4H hexagonal Ag, uniaxial [0001] strain of -2%; DFT-LDA; density of electronic states g(E) within roughly 0.2 eV on either side of the Fermi level: 0.279 states/eV per atom; avg. Fermi velocity vF: 13.48 10⁵ m/s
AgF₂ (Cmce, #64), under biaxial strain of +1% in the (010) plane; r2SCAN+D3(BJ); density of electronic states g(E) within roughly 0.2 eV on either side of the Fermi level: 0.530 states/eV per atom; strain energy per atom: 1.126 meV/atom; direction-averaged in-plane stress σip (positive for tension): 1.443 GPa
SrRuAs (P4/nmm, #129); HSE06+D3(BJ); density of electronic states g(E) within roughly 0.2 eV on either side of the Fermi level: 0.519 states/eV per atom; G_Hill: 37.69 GPa; VRH Young's modulus: 86.27 GPa; elastic tensor component C11: 169.2 GPa; elastic tensor component C12: 48.56 GPa; elastic tensor component C13: 22.03 GPa
Sc₄RuCo (P4/mmm, #123); DFT (PBEsol); density of electronic states g(E) within roughly 0.2 eV on either side of the Fermi level: 0.710 states/eV per atom; spin polarization near the Fermi level: -1.53 %; largest local spin magnetic moment μ_spin: 0.684 Bohr magnetons
Sr₃Zn₂Sn₂ (Immm, #71); DFT (PBEsol); density of electronic states g(E) within roughly 0.2 eV on either side of the Fermi level: 0.458 states/eV per atom
UAs₂ (P4/nmm, #129); PBEsol+SOC; density of electronic states g(E) within roughly 0.2 eV on either side of the Fermi level: 1.723 states/eV per atom; largest local spin magnetic moment μ_spin: 1.033 Bohr magnetons; magnitude of the largest atomic orbital magnetic moment: 1.640 Bohr magnetons; vs experimental value: ordered moment = 1.61 μB (for U, neutron diffraction)
Ni₃Au₂Zn₃ (P4̄m2, #115), uniaxial [001] strain of -0.75%; r2SCAN meta-GGA; density of electronic states g(E) within roughly 0.2 eV on either side of the Fermi level: 0.365 states/eV per atom; strain energy per atom: 0.161 meV/atom; uniaxial stress σ (positive in tension): -0.666 GPa
SnP (R-3m); DFT-LDA; density of electronic states g(E) within roughly 0.2 eV on either side of the Fermi level: 0.095 states/eV per atom
Hf₅Au₃ (P4/mmm, #123), shear strain of +1.5% between the [110] and [001] directions; r2SCAN meta-GGA; density of electronic states g(E) within roughly 0.2 eV on either side of the Fermi level: 0.634 states/eV per atom; strain energy per atom: 0.916 meV/atom; shear stress: 1.026 GPa
Sn₂C₅Si (Pmm2, #25); OFR2; density of electronic states g(E) within roughly 0.2 eV on either side of the Fermi level: 0.274 states/eV per atom
LaLi₃Al₂ (P6/mmm, #191), uniaxial [112̄0] strain of +0.5%; revTPSS (remark: doubtful: the cells may differ in a second way, such as a distortion that only some of them made, so their differences needn't come from the stated change); density of electronic states g(E) within roughly 0.2 eV on either side of the Fermi level: 0.690 states/eV per atom
Cr3Al2Ga2 (Cmmm); r2SCAN meta-GGA; density of electronic states g(E) within roughly 0.2 eV on either side of the Fermi level: 0.435 states/eV per atom; spin polarization near the Fermi level: 10.87 %; largest local spin magnetic moment μ_spin: 3.186 Bohr magnetons
Ta₂Cu₃ (P4/nmm, #129); MS-PBEl; density of electronic states g(E) within roughly 0.2 eV on either side of the Fermi level: 0.724 states/eV per atom
CaAuSb (P6₃mc, #186), under biaxial strain of +2.4% in the (101̄0) plane; DFT (PBEsol) (remark: doubtful: the average over energy may be far from the value at the Fermi level itself, and can even change the other way); density of electronic states g(E) within roughly 0.2 eV on either side of the Fermi level: 0.057 states/eV per atom
TaNbCo₃Cu (R3m, #160); HSEsol (remark: doubtful: a missing or small moment may come from starting with too little spin, or none); density of electronic states g(E) within roughly 0.2 eV on either side of the Fermi level: 0.429 states/eV per atom
1T-NbTe₂, -2.4% [112̄0] uniaxial strain, lateral dimensions fixed; rVV10; density of electronic states g(E) within roughly 0.2 eV on either side of the Fermi level: 0.702 states/eV per atom; avg. Fermi velocity vF: 4.244 10⁵ m/s; strain energy per atom: 4.978 meV/atom; uniaxial stress σ (positive in tension): -2.436 GPa
TiV₄Cr (F4̄3m, #216), at the lattice parameters of TiV₄W; DFT (PBEsol); density of electronic states g(E) within roughly 0.2 eV on either side of the Fermi level: 1.636 states/eV per atom; spin polarization near the Fermi level: -7.07 %; largest local spin magnetic moment μ_spin: 0.553 Bohr magnetons
Ba2Zn7Cd (P-4m2), +2% uniaxial strain along [110]; r2SCAN meta-GGA; density of electronic states g(E) within roughly 0.2 eV on either side of the Fermi level: 0.649 states/eV per atom; strain energy per atom: 0.014 meV/atom; uniaxial stress σ (positive in tension): 0.132 GPa
WRuCu (I4mm, #107), under biaxial strain of -1% in the (110) plane; DFT (PBEsol); density of electronic states g(E) within roughly 0.2 eV on either side of the Fermi level: 0.929 states/eV per atom; avg. Fermi velocity vF: 2.227 10⁵ m/s; strain energy per atom: 5.159 meV/atom; direction-averaged in-plane stress σip (positive for tension): -5.955 GPa
Li₄Zn₅ (I4/mmm, #139); DFT (PBEsol); density of electronic states g(E) within roughly 0.2 eV on either side of the Fermi level: 0.276 states/eV per atom
ScAg₅As (P4/mmm, #123), (001) biaxial strain, ε∥ = +2%, ε⊥ = 0; r2SCAN+SOC; density of electronic states g(E) within roughly 0.2 eV on either side of the Fermi level: 0.497 states/eV per atom; strain energy per atom: 8.219 meV/atom; direction-averaged in-plane stress σip (positive for tension): 3.199 GPa
Mo₃Ru₃Ga₂ (R3m, #160), under biaxial strain of +1% in the (0001) plane; optB86b-vdW; density of electronic states g(E) within roughly 0.2 eV on either side of the Fermi level: 0.490 states/eV per atom
Sc₃Pt₂Ga (Immm, #71), (010) biaxial strain, ε∥ = +1%, ε⊥ = 0; DFT (PBEsol); density of electronic states g(E) within roughly 0.2 eV on either side of the Fermi level: 0.553 states/eV per atom; strain energy per atom: 2.699 meV/atom; direction-averaged in-plane stress σip (positive for tension): 2.500 GPa
Hf₃S₄Te₂ (P3m1, #156); optB88-vdW; density of electronic states g(E) within roughly 0.2 eV on either side of the Fermi level: 0.234 states/eV per atom
UCoGa5 (P4/mmm); DFT (PBEsol); density of electronic states g(E) within roughly 0.2 eV on either side of the Fermi level: 0.633 states/eV per atom
Ba₃Mg₃In₂Ga (P6̄2m, #189); HSE06 hybrid DFT (remark: doubtful); density of electronic states g(E) within roughly 0.2 eV on either side of the Fermi level: 0.846 states/eV per atom
HfTa4C3N (Cm); DFT (PBEsol); density of electronic states g(E) within roughly 0.2 eV on either side of the Fermi level: 0.426 states/eV per atom
Ti₂Co₃Al (P4/mmm, #123); r2SCAN meta-GGA; density of electronic states g(E) within roughly 0.2 eV on either side of the Fermi level: 0.383 states/eV per atom; spin polarization near the Fermi level: 79.75 %; largest local spin magnetic moment μ_spin: 1.272 Bohr magnetons
Ba2Cu4Sn3Bi (P-4m2); DFT (PBEsol); density of electronic states g(E) within roughly 0.2 eV on either side of the Fermi level: 0.463 states/eV per atom
Ti₄AuAl₃ (P4/mmm, #123), at the lattice parameters of Ti₄AuIn₃; DFT (PBEsol); density of electronic states g(E) within roughly 0.2 eV on either side of the Fermi level: 1.049 states/eV per atom
Au5Si3 (P4/mmm); r2SCAN+SOC; density of electronic states g(E) within roughly 0.2 eV on either side of the Fermi level: 0.286 states/eV per atom
Mg₂ZnAl (P6₃/mmc, #194); DFT-LDA (remark: doubtful); density of electronic states g(E) within roughly 0.2 eV on either side of the Fermi level: 0.326 states/eV per atom